Simulation summary

a tetragonal Ba$_{8}$ZrTi$_{7}$O$_{24}$(110) slab (No. 107) (terminated by a half layer of O over Ba$_{4}$Ti$_{4}$O$_{4}$, from the bulk band edges) was studied in DFT (r2SCAN), where its VBM depth below vacuum equals 5.24 eV.